With r2SCAN+U, we obtain for monoclinic ZnNiP₄O₁₂ in No. 15 an E_form of -2.3 eV/atom.

Calculations on a disordered solid solution of Bi₂O₂Te₀.₂₅Se₀.₇₅ in No. 139 with DFT (r2SCAN) yield an E_form of -1.0 eV/atom.

Calculations on orthorhombic TbMgNi in No. 63 with DFT (r2SCAN) yield an E_form of -0.3 eV/atom.

With r2SCAN+U, we obtain for a disordered solid solution of (VₓFe₁₋ₓ)₂O₃ (x = 0.625) in No. 167 an E_form of -2.2 eV/atom.

With DFT (r2SCAN), we obtain for monoclinic Bi₂Ti₄O₁₁ in No. 12 an E_form of -2.8 eV/atom.

Calculations on a disordered solid solution of Bi₄Ge₀.₇Sn₀.₃Te₇ in No. 164 with r2SCAN+rVV10 yield an E_form of -0.2 eV/atom.

Calculations on a disordered solid solution of Cu₂ZrIn₀.₅Al₀.₅ in No. 225 with DFT (r2SCAN) yield an E_form of -0.3 eV/atom.

Measurements on ReSi (P213) find a formation enthalpy of -52.718 kJ/mol, or -0.2732 eV/atom. With DFT (r2SCAN), we obtain for B20 ReSi an E_form of -0.3 eV/atom.

Calculations on monoclinic CoCrSe₄ in No. 10 with r2SCAN+rVV10 yield an E_form of -0.4 eV/atom.

Calculations on tetragonal AgPb₄O₄Cl in No. 85 with r2SCAN+rVV10 yield an E_form of -1.2 eV/atom.

Calculations on a disordered solid solution of Ni(TaₓSb₁₋ₓ)₂O₆ (x = 0.75) in No. 136 with r2SCAN+U yield an E_form of -2.5 eV/atom.

With DFT (r2SCAN), we obtain for SrRuO4 in I41/a an E_form of -1.8 eV/atom.

Calculations on monoclinic MnTaS₄ in No. 10 with r2SCAN+rVV10 yield an E_form of -1.0 eV/atom.

Calculations on A-site-ordered BaLaMn₂O₆ with r2SCAN+U yield an E_form of -2.8 eV/atom.

With DFT (r2SCAN), we obtain for CsCl-type YbTl an E_form of -0.5 eV/atom.

Calculations on a disordered solid solution of MnₓGa₁₋ₓPd₂ (x = 0.5) in No. 62 with DFT (r2SCAN) yield an E_form of -0.5 eV/atom.

Calculations on a random alloy of W2.5V2.5Si3 in I4/mcm with DFT (r2SCAN) yield an E_form of -0.4 eV/atom.

With r2SCAN+rVV10, we obtain for SrGe2P2 in R-3m an E_form of -0.5 eV/atom.

Calculations on a disordered solid solution of HfN₁₋ₓCₓ (x = 0.267) in No. 225 with DFT (r2SCAN) yield an E_form of -1.7 eV/atom.

With r2SCAN+rVV10, we obtain for a random alloy of W0.381Mo0.619S2 in P63/mmc an E_form of -1.0 eV/atom.

With r2SCAN+rVV10, we obtain for a random alloy of Ge0.938Mg0.062Se in Pnma an E_form of -0.3 eV/atom.

With r2SCAN+rVV10, we obtain for trigonal GdHBrCl in No. 164 an E_form of -1.9 eV/atom.

Calculations on a disordered solid solution of SiₓIr₁₋ₓC (x = 0.867) in No. 216 with DFT (r2SCAN) yield an E_form of 0.0 eV/atom.

With r2SCAN+rVV10, we obtain for a disordered solid solution of Sr₃Si₀.₇₅Ge₀.₂₅O in No. 62 an E_form of -1.6 eV/atom.